Calculated properties

| Compound | Symmetry | Case | Theory | Remark | Result |
|---|---|---|---|---|---|
| Ni₁₆V₆Si₇ G-phase | - | - | optB86b-vdW | - | density of states within about 0.4 eV of the Fermi energy 0.957 states/eV per atom; spin polarisation in the vicinity of the Fermi level 17.40 %; largest local spin magnetic moment μ_spin 0.837 μB |
| zirconium titanium nitride Zr₂TiN₃ | Immm | - | LDA | - | density of states within about 0.4 eV of the Fermi energy 0.396 states/eV per atom |
| Hg2CuTi-type CoMn₂Ge | - | Mn-site Mo (MoMn) (next to 4 Co and 4 Mn), 1 in every 16 substituted | GGA-PBEsol | doubtful | density of states within about 0.4 eV of the Fermi energy 0.728 states/eV per atom; spin polarisation in the vicinity of the Fermi level 57.18 %; net spin magnetization integrated over the cell 23 μB; largest local spin magnetic moment μ_spin 2.658 μB |
| zinc-blende Sn₀.₅Ge₀.₅ | - | Sn-site Sb (SbSn), 1 in every 16 substituted | PBE+D3(BJ) | doubtful | density of states within about 0.4 eV of the Fermi energy 0.135 states/eV per atom |
| intermetallic RhCo₃ | P-6m2 | Rh-site Pd (PdRh), 25% Pd-doped | r²SCAN | - | density of states within about 0.4 eV of the Fermi energy 0.813 states/eV per atom; spin polarisation in the vicinity of the Fermi level -58.44 %; net spin magnetization integrated over the cell 23.72 μB; largest local spin magnetic moment μ_spin 1.932 μB |
| niobium tungsten selenide NbWSe₄ | P-3m1 | - | PBE+D3(BJ) | - | density of states within about 0.4 eV of the Fermi energy 0.384 states/eV per atom |
| indium manganese aluminum germanide InMn₂AlGe₂ | P4mm | Ge-site Si (SiGe) (next to 1 Al, 4 In and 4 Mn), 12.5% Si-doped | GGA-PBE | - | density of states within about 0.4 eV of the Fermi energy 0.524 states/eV per atom; spin polarisation in the vicinity of the Fermi level -2.64 %; net spin magnetization integrated over the cell 16.82 μB; largest local spin magnetic moment μ_spin 2.223 μB |
| TaWSe3Te | P3m1 | neutral H interstitial, 24-atom cell | r²SCAN | - | density of states within about 0.4 eV of the Fermi energy 0.303 states/eV per atom |
| 1T-TiSe2 | P-3m1 | neutral Ti vacancy, 27-atom cell | LDA | - | density of states within about 0.4 eV of the Fermi energy 0.395 states/eV per atom |
| strontium iridium oxide SrIrO₃ | Cmcm | neutral Sr vacancy (VSr), 30-site supercell | RPBE | doubtful | density of states within about 0.4 eV of the Fermi energy 0.549 states/eV per atom |
| MnCoP | P-62m | - | GGA-PBE | doubtful: the average over energy may be far from the value at the Fermi level itself, and can even change the other way | density of states within about 0.4 eV of the Fermi energy 0.658 states/eV per atom; spin polarisation in the vicinity of the Fermi level -26.15 % |
| Hf2ZrTaSi8 | C222 | - | GGA-PBE | - | density of states within about 0.4 eV of the Fermi energy 0.251 states/eV per atom |
| bismuth chloride BiCl₄ | Cmmm | - | LDA | doubtful: it relaxed to a cell whose proportions differ from the given one's by over 8% | density of states within about 0.4 eV of the Fermi energy 0.277 states/eV per atom |
| intermetallic Ru₂CoNi₃Al₆ | Cmmm | - | GGA-PBEsol | - | density of states within about 0.4 eV of the Fermi energy 0.417 states/eV per atom |
| rock-salt zirconium mononitride | Fm-3m | - | GGA-PBE | - | density of states within about 0.4 eV of the Fermi energy 0.299 states/eV per atom |
| LiRuZn2 | Fm-3m | - | GGA-PBEsol | - | density of states within about 0.4 eV of the Fermi energy 0.493 states/eV per atom |
| CsTeSeO₆ | Imma | neutral Te vacancy (VTe), 36-site supercell | GGA-PBEsol | doubtful | density of states within about 0.4 eV of the Fermi energy 0.339 states/eV per atom |
| lutetium osmium boride LuOs₃B₂ | P6/mmm | B-site Al (AlB), 1 in every 12 substituted | r²SCAN | - | density of states within about 0.4 eV of the Fermi energy 0.564 states/eV per atom |
| rubidium cadmium mercury arsenide RbCd₂Hg₂As₃ | P-4m2 | - | PBEsol+D3(BJ) | - | density of states within about 0.4 eV of the Fermi energy 0.354 states/eV per atom |
| tantalum tungsten molybdenum sulfide Ta₂WMoS₈ | P1 | S-site Cl (ClS) (site 2 of 8), 1 in every 16 substituted | GGA-PBE | - | density of states within about 0.4 eV of the Fermi energy 0.334 states/eV per atom |
| beryllium copper oxide Be₃CuO₄ | Amm2 | - | GGA-PBEsol | - | density of states within about 0.4 eV of the Fermi energy 0.402 states/eV per atom; largest local spin magnetic moment μ_spin 0.000 μB |
| TiSSe | P3m1 | - | LDA (VWN) | - | density of states within about 0.4 eV of the Fermi energy 0.306 states/eV per atom |
| Ge₃C | P-4m2 | C-site B (BC), 1 in every 8 substituted | GFN1-xTB (tight binding) | - | density of states within about 0.4 eV of the Fermi energy 0.103 states/eV per atom |
| HfTa2NbN4 | P-6m2 | Ti substituting for Hf, 1 in 4 | GGA-PBEsol | - | density of states within about 0.4 eV of the Fermi energy 0.255 states/eV per atom |